Calculated properties

compound, space group, theory, result
lithium barium copper silicide Li2BaCu2Si2, No. 166, r²SCAN, magnetic moment 0.00 μB/atom
potassium zinc arsenide K4ZnAs2, No. 166, HSE, calculated band gap 1.38 eV
potassium nickel arsenide KNiAs, No. 129, r2SCAN+rVV10, volume 21.3 Å³/atom
LiAlS4, P21/c, r²SCAN, volume 16.9 Å³/atom
RbLiCdO2, C2/m, DD-r2SCANH with spin-orbit coupling, calculated band gap 3.85 eV
NaMo2SbO8, No. 5, HSE, calculated least direct gap 3.77 eV
Cs2Mg4In2P3, I4/mmm, r2SCAN+rVV10, calculated band gap 0.00 eV
chalcopyrite silver indium telluride, -, r2SCAN+rVV10, magnetic moment 0.00 μB/atom
Rb2MgSiS4, No. 5, r2SCAN+rVV10, volume 28.0 Å³/atom
lead gallium tantalum oxide Pb2GaTaO6, No. 146, r²SCAN, volume 12.6 Å³/atom
YB5C, No. 99, GGA-PBEsol, magnetic moment 0.00 μB/atom
Li-Sn compound Li7Sn2, No. 65, "r2SCAN, from the optical spectrum", plasma energy of the free electrons 2.49 eV